First-principles data

AlAs₂Ga [P3m1], Pb_Al defect (site 3 of 3), 1 in 12 by DFT-PBE (remark: doubtful: the moment doesn't fit the electron count, so bands are partly filled on this k-mesh) → theoretical gap between filled and empty levels 0.000 eV
Al₄As₃P [Pmm2], Pb_Al defect (next to 4 As), 25% Pb by DFT-PBEsol → theoretical gap between filled and empty levels 0.000 eV
AlAs₂Ga₂P [P3m1], Cuᵢ⁰ defect, 24-atom cell by PBE0 → theoretical gap between filled and empty levels 0.000 eV
rhombohedral Sb2Te3 [R-3m] by rev-vdW-DF2 → theoretical gap between filled and empty levels 0.171 eV
Li2CuMoWO8 [P1], neutral Li vacancy (site 1 of 2), 26-atom cell by HSE03 → theoretical gap between filled and empty levels 1.098 eV, net spin moment of the cell 1 μB, largest spin moment on one atom 0.767 μB
AsBr₃Cl₂Mg₄ [P6̄2m], Cu_Mg defect (next to 2 As and 3 Br), 25% Cu by DFT-PBEsol → theoretical gap between filled and empty levels 0.000 eV
AsGaInSb [R3m], Ti_In defect, 1 in 7 by HSEsol → theoretical gap between filled and empty levels 0.000 eV
BLi₃N₂ [I4₁/amd], Si_N defect, 1 in 8 by PBE0 → theoretical gap between filled and empty levels 0.000 eV
CdO₄Zn₃ [P3m1], Znᵢ⁰ defect, 32-atom cell by DFT-PBEsol → theoretical gap between filled and empty levels 0.000 eV
4H-CSi [P6₃mc], Cᵢ⁰ defect, 32-atom cell by DFT-HSE06 → theoretical gap between filled and empty levels 1.168 eV
BiSb3Se6 [Cm] by HSE06@PBE → theoretical gap between filled and empty levels 0.040 eV
Mg₃S₄Zn [Pm3̄m], Znᵢ⁰ defect, 32-atom cell by DFT-PBE → theoretical gap between filled and empty levels 0.067 eV
CoMnNb₂Sb₂ [R3m] by PBEsol+U → theoretical gap between filled and empty levels 0.175 eV
As₅In₈P₃ [P2] by WC → theoretical gap between filled and empty levels 0.000 eV
In₂NP [P4̄m2], Si_P defect, 1 in 8 by HSE03 (remark: doubtful: the step to a band edge, which was taken from another method's bands, may not hold here) → theoretical gap between filled and empty levels 0.000 eV
In₂SSe [P6̄m2], Si_In defect (next to 1 In and 3 Se), under +0.8% of biaxial strain in the (0001) plane, 25% Si by DFT-HSE06 (remark: doubtful: the step to a band edge, which was taken from another method's bands, may not hold here) → theoretical gap between filled and empty levels 0.000 eV
GaO₆Sc₃ [R3̄], Pb_Sc defect (site 1 of 2), 1 in 12 by DFT-PBEsol → theoretical gap between filled and empty levels 0.266 eV
tsumoite (BiTe), P_Te defect (site 2 of 3), 1 in 18 by r²SCAN+rVV10 (remark: doubtful: the moment doesn't fit the electron count, so bands are partly filled on this k-mesh) → theoretical gap between filled and empty levels 0.000 eV
AsGaInP [P3m1] by DFT-PBE → theoretical gap between filled and empty levels 0.000 eV
MoSSe₃W [P3m1], V_W⁰ defect, 24-atom cell by PBE+D3(BJ) (remark: doubtful: the moment doesn't fit the electron count, so bands are partly filled on this k-mesh) → theoretical gap between filled and empty levels 0.000 eV
OSn, As_O defect in a sheet, 25% As by DFT-PBEsol → theoretical gap between filled and empty levels 0.000 eV
As₂Nb [C2/m], Si_As defect (6-fold site), 12.5% Si by DFT-PBE → theoretical gap between filled and empty levels 0.000 eV
GeSi₂ [C2/m], V_Si⁰ defect (next to 2 Ge and 2 Si), 36-atom cell by RPBE → theoretical gap between filled and empty levels 0.000 eV
Ga₄N₃P [P4̄3m], S_N defect, 1 in 12 by DFT-PBE → theoretical gap between filled and empty levels 0.000 eV
Al₃GaIn₄Se₁₂ [R3], V_In⁰ defect (site 1 of 4), 40-atom cell by DFT (LDA) (remark: doubtful: the moment doesn't fit the electron count, so bands are partly filled on this k-mesh) → theoretical gap between filled and empty levels 0.000 eV
SnGeBi4Se4Te4, neutral Te vacancy (site 4 of 4) in a sheet, 28-atom cell by DFT (LDA) → theoretical gap between filled and empty levels 0.000 eV
CaCl2-type O₂Ti, N_O defect, under -1.5% of biaxial strain in the (100) plane, 1 in 32 by HSEsol → theoretical gap between filled and empty levels 2.316 eV, net spin moment of the cell 1 μB, largest spin moment on one atom 0.634 μB
Co₃InS₂Sn [R3̄m], Al_Sn defect, 1 in 4 by PW91 → theoretical gap between filled and empty levels 0.000 eV
CuFeO₆Ti₂ [R3], V_Ti⁰ defect (site 1 of 2), 40-atom cell by DFT-PBEsol → theoretical gap between filled and empty levels 0.000 eV
InCuGa2O4 [P-6m2] by MS2 → theoretical gap between filled and empty levels 0.060 eV
MoS₄W [P6̄m2], Bi_W defect, 1 in 4 by DFT (LDA) → theoretical gap between filled and empty levels 0.000 eV
HfSnO4 [Cmmm], N substituting for O (next to 2 Hf and 1 Sn), under -0.8% of biaxial strain in the (010) plane ({110} on the underlying tetragonal axes), 6.25% N by HSE06@PBE → theoretical gap between filled and empty levels 2.646 eV, net spin moment of the cell 1 μB, largest spin moment on one atom 0.270 μB